DFT results

Within r²SCAN, SrVAsO$_6$ [P$\bar{3}$1c, no. 163] is found to have a G-modulus of 49.5 GPa, a Young's modulus E of 130 GPa, a ν of 0.31, a density ρ of 4.51 g cm⁻³, a bulk modulus (K) of 107 GPa and a universal anisotropic index of 1.8.